Relaxed structures from a DFT study of the aqueous cleavage of the Ga-O bond of Ga(OH)2(H2O)-OSi(OH)3 (a cluster model of a silicate of Ga) by H2O2 (keeping its O-O bond); 3 further explicit waters

They can include metastable forms and fragments. Learned potentials proposed many of the starting structures.

The reactants' complex (1 Ga, 15 H, 12 O and 1 Si atoms, singlet), relaxed in B3LYP-D4 in a continuum of water:
29
pbc="F F F"
O -0.302 0.156 -2.296
Si -1.542 -0.043 -1.244
O -2.796 0.835 -1.849
O -2.016 -1.605 -1.224
O -1.133 0.517 0.226
Ga 0.155 0.087 1.487
O -0.037 -1.551 2.3
O 0.343 1.613 2.501
O 1.796 -0.131 0.472
O -1.179 3.253 0.351
O 0.231 3.441 0.596
O 1.855 -2.369 -0.837
O -0.462 -3.238 0.281
O 1.564 1.89 -1.223
H 0.386 0.811 -2.038
H -3.655 0.766 -1.406
H -1.483 -2.256 -0.699
H -0.713 -1.539 2.995
H 1.067 1.555 3.143
H 1.848 -1.002 -0.056
H 1.874 0.615 -0.192
H -1.252 2.267 0.242
H 0.383 2.889 1.423
H 1.029 -2.809 -0.514
H 1.697 -2.19 -1.777
H -0.357 -2.724 1.13
H -0.699 -4.146 0.522
H 2.281 2.356 -1.679
H 1.118 2.553 -0.636

The products' complex (1 Ga, 15 H, 12 O and 1 Si atoms, singlet), relaxed in B3LYP-D4 in a continuum of water:
29
pbc="F F F"
O -0.128 2.113 1.255
Si 1.471 1.847 1.079
O 2.306 2.84 2.077
O 2.062 2.223 -0.391
O 1.769 0.243 1.343
Ga -1.249 -1.381 -0.267
O -1.619 -0.083 1
O -2.262 -1.156 -1.78
O 0.634 -1.12 -0.674
O -0.302 -3.365 1.364
O -1.328 -3.15 0.355
O 0.072 -1.017 2.98
O 1.027 0.735 -2.452
O -1.539 1.125 -3.047
H -0.737 1.332 1.13
H 2.036 2.894 3.006
H 1.713 1.737 -1.177
H -2.571 0.052 1.126
H -2.214 -1.915 -2.382
H 0.8 -0.497 -1.455
H 1.153 -0.723 0.083
H 0.445 -3.711 0.843
H -0.679 -0.607 2.493
H 1.237 -0.213 2.059
H 0.086 -1.918 2.599
H 1.541 0.574 -3.258
H 0.098 0.968 -2.741
H -1.944 1.868 -2.574
H -1.877 0.307 -2.592

An intermediate (1 Ga, 15 H, 12 O and 1 Si atoms, singlet), relaxed in B3LYP-D4 in a continuum of water:
29
pbc="F F F"
O 1.898 -1.858 -1.082
Si 0.295 -1.529 -0.846
O -0.607 -2.387 -1.9
O -0.164 -2.016 0.668
O 0.148 0.055 -1.032
Ga -0.989 1.345 -0.37
O -2.31 1.56 -1.637
O 0.164 2.752 0.042
O 2.04 1.663 1.326
O -2.496 -0.41 1.121
O -1.665 0.77 1.319
O 3.461 0.319 -0.353
O -2.821 -0.97 -2.573
O 0.55 -0.08 2.548
H 2.234 -2.752 -0.923
H -1.449 -1.934 -2.181
H 0.259 -1.542 1.419
H -3.081 2.044 -1.304
H -0.259 3.491 0.505
H 1.536 0.976 1.881
H 1.297 2.183 0.795
H 4.297 0.02 0.037
H -1.829 -1.133 1.062
H 2.611 1.139 0.656
H 2.98 -0.503 -0.611
H -2.697 -0.044 -2.236
H -3.606 -1.302 -2.111
H -0.338 0.275 2.264
H 0.54 -0.132 3.516

An intermediate (1 Ga, 15 H, 12 O and 1 Si atoms, singlet), relaxed in B3LYP-D4 in a continuum of water:
29
pbc="F F F"
O 1.834 -2.46 -1.424
Si 0.354 -1.803 -1.143
O -0.75 -2.529 -2.102
O -0.008 -2.17 0.421
O 0.367 -0.202 -1.378
Ga -0.694 1.163 -0.794
O -2.081 1.456 -1.955
O 0.464 2.705 -0.735
O 2.293 2.532 1
O -1.962 -0.324 1.091
O -1.171 0.897 1.012
O 1.869 -1.667 2.24
O -2.876 -1.012 -2.788
O 0.944 0.862 2.635
H 2.244 -2.315 -2.289
H -1.546 -1.991 -2.367
H 0.704 -2.034 1.11
H -2.776 2.015 -1.575
H 0.02 3.566 -0.647
H 1.893 1.916 1.671
H 1.236 2.662 -0.036
H 1.794 -2.211 3.039
H -1.285 -1.041 0.996
H 3.068 2.068 0.644
H 1.574 -0.761 2.508
H -3.651 -1.275 -2.27
H -2.664 -0.09 -2.486
H 0.099 0.859 2.102
H 0.707 1.183 3.518

An intermediate (1 Ga, 15 H, 12 O and 1 Si atoms, singlet), relaxed in B3LYP-D4 in a continuum of water:
29
pbc="F F F"
O 2.007 -2.282 -1.224
Si 0.402 -2.498 -1.415
O 0.329 -3.737 -2.489
O -0.33 -2.92 0.015
O -0.386 -1.191 -1.922
Ga -0.952 0.363 -1.142
O -2.343 1.105 -2.05
O 0.571 1.548 -1.1
O 2.516 0.126 -0.047
O -2.109 -1.048 0.922
O -1.194 0.06 0.718
O -1.794 2.414 1.933
O 0.09 3.605 0.387
O 1.081 -0.331 2.155
H 3.408 0.477 0.097
H -0.541 -4.102 -2.708
H 0.053 -3.628 0.555
H -2.698 1.882 -1.592
H 0.412 2.389 -0.543
H 2.116 -0.036 0.854
H 1.39 1.09 -0.731
H -1.654 1.5 1.577
H -1.528 -1.827 0.727
H -1.543 2.365 2.868
H 2.296 -1.43 -0.812
H -0.621 3.262 0.992
H -0.314 4.338 -0.102
H 1.116 -1.266 2.406
H 0.22 -0.227 1.673

An intermediate (1 Ga, 15 H, 12 O and 1 Si atoms, singlet), relaxed in B3LYP-D4 in a continuum of water:
29
pbc="F F F"
O -1.09 -1.997 -0.918
Si 0.474 -1.706 -0.609
O 0.918 -2.247 0.848
O 1.391 -2.383 -1.769
O 0.65 -0.031 -0.646
Ga -0.734 1.305 -0.307
O -1.552 1.486 -1.938
O 0.201 2.687 0.452
O 1.773 1.553 2.379
O -2.827 -0.368 0.554
O -1.769 0.492 1.048
O 2.914 0.646 0.137
O -2.112 -0.891 -3.043
O -0.012 -0.62 2.758
H -1.48 -1.666 -1.791
H 0.609 -1.728 1.642
H 2.358 -2.367 -1.699
H -2.306 2.094 -1.91
H -0.367 3.446 0.652
H 1.223 0.785 2.649
H 1.167 2.075 1.797
H 1.623 0.308 -0.382
H -2.33 -1.109 0.135
H 3.308 1.393 -0.34
H 2.647 1 1.034
H -1.59 -0.993 -3.854
H -1.936 0.037 -2.725
H -0.781 -0.238 2.256
H -0.37 -0.965 3.59

An intermediate (1 Ga, 15 H, 12 O and 1 Si atoms, singlet), relaxed in B3LYP-D4 in a continuum of water:
29
pbc="F F F"
O -1.255 -2.032 -2.356
Si 0.236 -2.075 -1.713
O 0.746 -3.614 -1.494
O 1.402 -1.404 -2.617
O 0.113 -1.251 -0.267
Ga -1.315 0.119 0.446
O -0.985 -0.294 2.226
O -2.617 -0.715 -0.571
O 1.139 1.344 2.474
O -0.17 2.689 0.489
O -0.188 1.472 -0.299
O 2.32 -0.596 0.923
O -2.579 1.707 1.025
O 1.711 1.206 -2.159
H -1.922 -1.533 -1.793
H 0.114 -4.258 -1.14
H 1.534 -0.417 -2.524
H -0.626 -1.19 2.313
H -3.365 -0.131 -0.764
H 0.349 0.747 2.588
H 1.397 1.643 3.359
H 0.994 -1.028 0.199
H 0.399 2.422 1.258
H 2.924 -0.2 0.275
H 2.046 0.149 1.513
H -2.946 1.626 1.921
H -1.944 2.46 1.052
H 1.022 1.378 -1.461
H 1.467 1.775 -2.904

An intermediate (1 Ga, 15 H, 12 O and 1 Si atoms, singlet), relaxed in B3LYP-D4 in a continuum of water:
29
pbc="F F F"
O -2.018 1.963 0.291
Si -0.511 1.605 -0.226
O 0.456 2.94 -0.151
O -0.696 1.157 -1.815
O 0.205 0.493 0.666
Ga 0.556 -1.316 0.592
O 0.837 -2.196 2.174
O 1.199 -2.052 -0.989
O -1.363 -1.926 0.37
O 3.566 -1.182 -0.39
O 2.865 -0.599 0.731
O -3.025 -0.205 1.682
O 3.08 1.989 0.127
O -1.949 -1.325 -2.15
H -2.468 1.256 0.811
H 0.252 3.717 -0.692
H 0.106 1.085 -2.356
H 1.728 -2.023 2.51
H 0.693 -1.753 -1.759
H -1.993 -1.384 0.911
H -1.657 -1.792 -0.58
H 2.782 -1.578 -0.876
H 2.904 0.384 0.527
H -2.864 -0.136 2.637
H -3.973 -0.395 1.599
H 2.205 2.433 0.06
H 3.564 2.478 0.809
H -1.591 -0.408 -2.141
H -2.888 -1.233 -2.372

The products' complex (1 Ga, 15 H, 12 O and 1 Si atoms, singlet), relaxed in B3LYP-D4 in a continuum of water:
29
pbc="F F F"
O 0.031 1.671 2.161
Si 1.555 1.439 1.642
O 2.483 2.036 2.85
O 1.937 2.23 0.266
O 1.818 -0.164 1.353
Ga -1.311 -0.964 -0.409
O -1.765 0.501 0.608
O -2.217 -1.018 -2.001
O 0.583 -0.895 -0.885
O -0.884 -3.588 0.035
O -1.364 -2.426 0.767
O 0.51 -2.014 2.715
O 0.96 1.335 -2.181
O -1.557 1.403 -3.105
H -0.684 1.243 1.604
H 3.444 2.057 2.731
H 0.043 1.476 -2.551
H -2.206 1.182 0.077
H -1.947 -1.763 -2.56
H 1.562 1.943 -0.6
H 1.152 -0.728 -0.078
H -1.7 -4.108 -0.076
H 0.057 -1.687 3.507
H 1.376 -0.829 1.963
H -0.21 -2.194 2.059
H 0.781 -0.113 -1.495
H 1.571 1.395 -2.93
H -2.151 2.056 -2.706
H -1.867 0.525 -2.762
